DFT results

intermetallic Mg₄AuCu₂Al (C2/m), +2.25% shear strain between [100] and [010] by DFT-PBEsol -> computed band-gap energy 0.00 eV